Simulation summary

[r²SCAN] Au2LaCa (P21/m): mean Bader basin volume V_Bader of Ca = 14.8 Å³, mean Bader basin volume V_Bader of La = 23.9 Å³, mean Bader basin volume V_Bader of Au = 33.5 Å³
[r²SCAN] Nb3MnRh4 (Pmma): mean Bader basin volume V_Bader of Nb = 13.4 Å³, mean Bader basin volume V_Bader of Mn = 11.3 Å³, mean Bader basin volume V_Bader of Rh = 17.6 Å³